| formula | symmetry | system | functional | remark | result |
|---|---|---|---|---|---|
| PbF2 (bulk) | Fm-3m | etch reaction PbF2(s) + 2 HCl(g) → PbCl2(g) + 2 HF(g) | ωB97M-V//r2SCAN+rVV10 | only r2SCAN+rVV10 has a lab check's verdict | overall reaction energy per removed atom 1.68 eV |
| a single Al adatom on Ni(111) under 1.5% of biaxial compression | - | - | RPBE | not checked against measurements | surface migration energy by the hopping mechanism, easiest direction 0.058 eV |
| the gas-phase dissociative electron attachment e⁻ + WF6(thf) → WF5(thf) + F⁻ | - | thf: tetrahydrofuran | PBE0-D3(BJ)//ωB97X-D3(BJ) | not checked against measurements | thermochemical onset at 0 K 0.48 eV |
| amorphous In-Ga-O with In:Ga = 1:5 | - | metal with a share of the trapped electrons at interstitial H (charge -1; with two electrons trapped on metals) | HSE06 ΔSCF on r2SCAN geometries | not checked against measurements; a learned potential made the glass; some sites may ionize in a larger cell; some sites aren't minima in HSE06; most sites include a lasting rearrangement of the glass; most sites are probably less stable than at charge +1 | intersite spread in the chemical shift of the Ga 2p photoelectron binding energy (1σ, restricted to the 35 sites where that atom is Ga) 0.27 eV |
| reaction Co(CO)3(NO)(g) + Si2Cl6(g) + 4 H2(g) → CoSi2(s) + 3 CO(g) + 1/2 N2(g) + 6 HCl(g) + H2O(g) | - | - | ωB97M(2) with measured sublimation enthalpies and rev-vdW-DF2's formation energy of the solid | the same calculation in ωB97M-V missed its lab check | change in enthalpy on reaction, ΔH, at 298 K 3.64 eV |
| isolated Co(ads) at step B (triangular microfacet) of Ag(111) | - | - | transition-state theory on PBEsol with r2SCAN+rVV10's prefactor | the same calculation in r2SCAN+rVV10 missed its lab check on barriers; the prefactor is assumed, and may be tenfold off; only a scale, as the barrier is under 3 kT | push-out rate per path for descending the step at 100 °C 1.5e+11 s⁻¹; push-out rate per path for descending the step at 250 °C 3.2e+11 s⁻¹; push-out rate per path for descending the step at 400 °C 4.8e+11 s⁻¹ |
| amorphous In-Ga-O with In:Ga = 1:2 | - | Ga atom (bonded to 6 O; to 5 O without the defect; 2.35 Å from the defect) at interstitial H (charge -1; as a hydroxyl; nearest metals Ga at 2.3 Å, Ga at 2.5 Å, In at 2.5 Å, Ga at 2.9 Å and In at 3.0 Å) | r2SCAN | not checked against measurements; a learned potential made the glass; metals trap two of the electrons, and in HSE06 such forms are almost never as stable as charge +1; includes a lasting rearrangement of the glass; without the cell's charged background, about 0.2 eV higher per unit of positive charge; with the core hole its sign may differ | initial-state Ga 1s core-level binding energy shift relative to the Ga average in the defect-free film -0.01 eV; initial-state chemical shift of the Ga 1s XPS binding energy from the same atom's defect-free value 0.30 eV |
| rutile (TiO2) | - | substitutional Ir impurity at the Ti site (Ir(Ti)), charge +3, spin 1, about D2h symmetry, nucleus: Ti with 6 O at 1.84 to 2.10 Å, 3.08 Å from the atom with the most spin, mean of 2 alike | DD-PBE0 on HSE06 geometries | hardly checked against measurements for such a metal; the ground state is unsure | ⁴⁷Ti isotropic hyperfine coupling constant -5.09 MHz; dipolar hyperfine constant T for ⁴⁷Ti (A∥ = a_iso + 2T) -1.10 MHz |
| reaction N2H4* → 2 NH2* on Ir(111) precovered with 1.9 (EtCp) per nm² | - | 1.61 nm² cell | harmonic transition-state theory on rev-vdW-DF2 | this method missed its lab check on clean surfaces' barriers; any barrier to entering the layer is left out | log10(sr) at 300 °C, with sr the reactive sticking coefficient without blocking by the layer 0.0 |
| breakdown of Mo(PF3)6 already adsorbed on molybdenum (110) into Mo(PF3)5* and PF3* | - | - | harmonic transition-state theory on rev-vdW-DF2 | this method missed its lab check on barriers; only an estimate, as no saddle converged; a reactant or product has no intact minimum; further bonds break past the saddle | base-10 logarithm of the reactive sticking coefficient at 300 °C -10.7 |
| MgZnO2 (Pmc21) with In on 12.5% of the Mg sites (2.6×10²¹ cm⁻³) | - | ordered alloy, periodic array of neutral dopants, at the undoped r2SCAN lattice, no spin-orbit coupling | HSE06 on r2SCAN geometries | not checked against measurements | Bloch spectral weight of the unfolded band at the Fermi level EF 69 %; In-projected weight of the band at EF 24 %; contribution of the replaced host atom to the band at the Fermi surface before doping 1.1 % |
| antipolar orthorhombic Pbca ZrO2 with a gallium cation fraction of 6.25% and a compensating oxygen-vacancy concentration of 1.56% of O sites | - | clamped to the polar phase's (111) plane at +3% biaxial strain, in its own lowest orientation, one quasi-random Zr30Ga2O63 cell | LDA | not checked against measurements | calculated bandgap energy (counting any defect levels) 3.61 eV |
| clean Cu(110) surface | - | band of the symmetric Cu-N stretch of N bonded to two C and two Cu (mixed with the motion of the slab's own bonds; one mode per cell) at the reacting site after the step SiMe3(NMe2) → SiMe3* + NMe2*, 1.1 nm² cell | PBEsol | such values missed their lab check in r2SCAN+rVV10; the product may have lower forms | harmonic vibrational wavenumber ν̃ 300 cm⁻¹ |
| HfZrO4 | Pc | Al on Zr's site next to La on Hf's site, polar orthorhombic phase, Hf and Zr in alternate (001) planes, charge -1, spin 1/2, about C1 symmetry, nucleus: Al with 5 O at 1.84 to 1.99 Å, part of the defect, 1.88 Å from the atom with the most spin | HSE06 | this charge is never the stable one; the isotropic part lacks core polarization | ²⁷Al isotropic hyperfine coupling constant -10.3 MHz; ²⁷Al dipolar hyperfine coupling b (A∥ = a_iso + 2b) 0.98 MHz |
| amorphous Ga-Zn oxide (Ga:Zn = 1:1) | - | Ga atom (bonded to 4 O; 3.49 Å from the defect) at interstitial H (charge -1; as H on metal; nearest metals Zn at 1.7 Å, Zn at 1.8 Å, Ga at 3.0 Å, Ga at 3.1 Å and Ga at 3.1 Å) | r2SCAN | not checked against measurements; a learned potential made the glass; usually not the lowest form at this charge; without the cell's charged background, about 0.2 eV higher per unit of positive charge; with the core hole its sign may differ | initial-state Ga 1s core-level binding energy shift relative to the Ga average in the defect-free film 0.03 eV; initial-state chemical shift of the Ga 1s XPS binding energy from the same atom's defect-free value -0.08 eV |
| transition state of the gas-phase silylation Ir(hfac)(CO)2 + Si2H6 → Ir(SiH3)(CO)2 + SiH3OC(CF3)(CHC(CF3)(O)) | - | singlet path, step 1 of 2; hfac: hexafluoroacetylacetonate | ωB97X-D3(BJ) | - | Ir–O distance (bond broken in the reaction) 2.08 Å; Mayer bond order of the Ir–O bond broken in the reaction 0.74; interatomic distance for the Si–Si bond that undergoes cleavage 2.45 Å; MBO(Si–Si), bond broken by the reaction 0.85; Ir-Si internuclear distance for the bond formed in going from reactants to products 2.63 Å; Mayer bond order (MBO) of the Ir–Si bond created during the reaction 0.33 |
| initially bare (010) surface of α-MoO3 after O → 2 Cl exchange at 3.1 O sites per nm² | - | 1.29 nm² cell | r2SCAN+rVV10 | a rebuilt layer, which a real surface needn't reach; the slab may be too thin | average Bader charge, before surface modification, on surface Mo atoms that receive 1 added Cl 2.80 e; post-modification mean Bader charge of surface Mo bound to 1 added Cl 2.73 e; starting mean length of the surviving Mo–O back bonds at surface Mo to which 1 added Cl will be bonded 1.953 Å; dbb(Mo–O), mean over intact back bonds, after modification, surface Mo bonded to 1 added Cl 1.908 Å |
| amorphous In-Zn oxide (In:Zn = 1:3) | - | H atom (neighbours Zn at 1.76 Å (which has 3 O), Zn at 1.80 Å (3 O), Zn at 1.91 Å (3 O); nearest O at 2.77 and 2.84 Å) at an O vacancy holding two H (charge +2; as one H on metal and a hydroxyl; the missing O was bonded to 4 Zn; nearest metals Zn at 1.9 Å, Zn at 1.9 Å, Zn at 2.1 Å, Zn at 3.2 Å and Zn at 3.4 Å) | r2SCAN | such values missed their lab check, which had only other elements; a learned potential made the glass | ²H NMR quadrupolar coupling parameter C_Q -0.037 MHz; ηQ 0.56 |
| gas-phase dissociative ionization e⁻ + Co(CO)2(NO)(NMe3) → Co(CO)2(NMe3) + NO⁺ + 2 e⁻ | - | - | B2GP-PLYP-D3(BJ)//ωB97X-D3(BJ) | not checked against measurements; spin-contaminated | thermochemical onset at 0 K 11.54 eV |
| amorphous Al2O3 between Mo(110) electrodes | - | Al atom (bonded to 4 O at 1.70 to 1.82 Å; 5.2 Å into the amorphous Al2O3 from the electrode's outer plane) in a stack | r2SCAN | one small model of the interface; the stack has a lower, rebuilt form | ground-state net Bader charge on the aluminum atom 2.58 e; on-site electron population difference, core-hole state minus ground state, in bands within ~1 eV of EF 0.01 |
| pseudomorphic Si0.5Ge0.5 on Si(001) | - | Ge atom (bonded to 1 Si at 2.42 Å and 2 Ge at 2.48 to 2.53 Å; 2.0 Å from the defect's centre; 1.8 Å into the Si0.5Ge0.5 from the interface) at a Si vacancy (charge -2; 0.7 Å into the Si0.5Ge0.5 from the interface) in a stack | HSE06 | one small model of the interface | ground-state intrinsic atomic orbital charge q_IAO of Ge -0.16 e |
| bimolecular gas-phase exchange MoBr4 + SiH2Cl2 → MoHBr3 + SiHBrCl2 | - | - | transition-state theory with Eckart tunneling on ωB97M-V//ωB97X-D3(BJ) | not checked against measurements; part of the path wasn't followed, so the barrier may be higher | high-pressure-limit log₁₀(reaction efficiency per collision) at 100 °C -18.3; high-pressure-limit log₁₀(reaction efficiency per collision) at 200 °C -15.6; high-pressure-limit log₁₀(reaction efficiency per collision) at 300 °C -13.8; high-pressure-limit log₁₀(reaction efficiency per collision) at 400 °C -12.5 |
| MoP | P-6m2 | Zr migration by the vacancy mechanism, on Mo's site, paired with a vacancy of Mo | RPBE on r2SCAN geometries | not checked against measurements; a structure wasn't relaxed in its final electronic state | solute–vacancy binding enthalpy at 0 K (positive when the pair is bound) 0.04 eV |
| TiN | Fm-3m, #225 | vacancy-mediated migration of Be, on Ti's site, paired with a vacancy of Ti | RPBE on r2SCAN geometries | the same calculation in r2SCAN missed its lab check | activation energy of diffusion at a fixed vacancy concentration 2.65 eV |
| short-circuited TaN(111)/Hf0.5Zr0.5O2(001)/TaN(111) capacitor with a polar Pca2_1 film and Ta-terminated electrodes | - | 8 cation planes thick, ordered alloy, rock-salt TaN strained to fit the film, abrupt single-domain model, polarization counted from cubic fluorite, with 1/2 O added and 1/2 H added for each outermost cation at its top interface | r2SCAN+rVV10 | not checked against measurements; an electrode reconstructed | Δ[(φn,top + φn,bottom)/2] between polarization states (up − down) 0.12 eV; Eup − E_down per unit area 0.11 J/m2; bias VTE on the top electrode for degenerate ±P states (linear approximation) -0.09 V |
| amorphous In-Ga-Zn-O (In:Ga:Zn = 2:1:2) | - | Zn atom (bonded to 4 O; 3.71 Å from the defect) at an O vacancy holding one H (charge -1; as H on metal; the missing O was bonded to 1 In, 1 Ga and 1 Zn; nearest metals Ga at 1.5 Å, Zn at 1.9 Å, In at 2.0 Å, Zn at 3.4 Å and Zn at 3.7 Å) | LAK on r2SCAN geometries | such values missed their lab check; a learned potential made the glass; it may ionize in a larger cell; metals trap two of the electrons, and in HSE06 such forms are almost never as stable as charge +1 | ⁶⁷Zn quadrupole coupling constant (C_Q) 22.7 MHz |
| monoclinic HfO2 | - | vacancy–Nb complex (v(O)–Nb(Hf)), charge -3, spin 1, on the O site with 3 Hf at a mean 2.08 Å, about C1 symmetry, nucleus: O with 3 Hf at 2.04 to 2.24 Å and 1 Nb at 2.23 Å, 2.23 Å from the atom with the most spin | r2SCAN on HSE06 geometries | the ground state is unsure | ¹⁷O CQ -1.25 MHz; N↑ − N↓ in the atom's Voronoi cell 0.078 electrons |
| AlN | - | substitutional Pt impurity at the Al site (Pt(Al)), charge +1, 2 unpaired electrons | PBEsol | its small supercell probably lowers the symmetry | on-site force constant of Pt along the softest direction 13.6 eV/Å²; intermediate principal value of the onsite force-constant tensor Φii of the platinum atom 14.3 eV/Å²; maximum principal value of the onsite force-constant tensor Φii of the platinum atom 15.4 eV/Å² |
| TaAl3 | I4/mmm, #139 | D022 structure, in uniaxial strain normal to (110), lateral lattice held | r2SCAN | - | true axial stress σt under 18% tensile strain 27.2 GPa; true axial stress σt under 21% tensile strain 27.6 GPa; true axial stress σt under 24% tensile strain 27.2 GPa; true axial stress σt under 27% tensile strain 26.4 GPa |
| Si(100)-(2×1):H (one H per dimer atom) | - | reaction Si-H* + SiH3Me → Si-SiH2Me* + H2 (ligand exchange on a hydrogen-ended surface), 1.18 nm² cell | r2SCAN+rVV10 | - | H···H distance at the TS (bond formation) 1.14 Å; Si···Si distance at the TS (bond formation) 2.65 Å; interatomic Si-H distance at the TS for the shorter of two bonds that break 1.70 Å; transition-state Si-H bond length, longer of the two bonds broken 1.87 Å; lower limit for the imaginary reaction-coordinate frequency of the activated complex 1329 cm⁻¹ |
| reconstructed F-terminated a-Al2O3 surface | - | one impact of a neutral 5 eV H atom, incident along the normal, on a line that passes 1.32 Å from F 0.7 Å above the top and 1.45 Å from Al 0.5 Å below the top, slab at 0 K, at the moment of the greatest force on the projectile | PBEsol on r2SCAN geometries | not checked against measurements; one trajectory, not a mean; a learned potential made the glass | potential energy change ΔE_pot from the resting slab and far-off projectile 2.04 eV |
| gaseous Co(SiH3) | - | name: (silyl)cobalt | binary-encounter-Bethe (BEB) theory on G0W0 levels//ωB97X-D3(BJ) | not checked against measurements | total ionisation cross section σ_ion for 8 eV electrons 0.0260 Å²; total ionisation cross section σ_ion for 10 eV electrons 0.375 Å²; total ionisation cross section σ_ion for 12 eV electrons 0.992 Å²; total ionisation cross section σ_ion for 15 eV electrons 2.38 Å²; total ionisation cross section σ_ion for 20 eV electrons 4.37 Å²; total ionisation cross section σ_ion for 30 eV electrons 6.91 Å² |